## K2IrBr6 (C2/m, #12)
r2SCAN+rVV10 results
electronic density of states N(EF) with SO coupling: 0.11 per eV per atom

## Ti2IrAu (P4/mmm, #123), 197Au Mössbauer parameters
r2SCAN results
ΔEQ(Au): -0.27 mm/s
principal component of the electric field gradient at the gold site: -2.55 ×10²¹ V/m²
asymmetry parameter of the electric field gradient at Au: 0.00